Computed values

1. YTh3Ni8 (space group Fmmm), interstitial H: DFT-r2SCAN E$_b$ of one added H atom 0.29 eV, change in cell volume induced by one extra hydrogen atom 1.6 Å^3, H-induced change in net cell magnetic moment (one atom added) 0.00 μ_B
2. BaPd$_2$Ga$_2$ (space group C2/c): DFT-r2SCAN cell volume per atom 22 A^3/atom
3. TlPb$_2$O$_2$Br (space group P2$_1$/m): HSE06+D3 calculated lowest direct bandgap 2.60 eV, volumetric mass density 8.55 g cm⁻³, energy relative to the most stable decomposition products 60 meV atom⁻¹
4. Cu3RhCl6 (space group R3), H_i: the study of a defect (r2SCAN, against HSE06's band edges) defect formation energy at mid-gap under the most favorable growth conditions 1.26 eV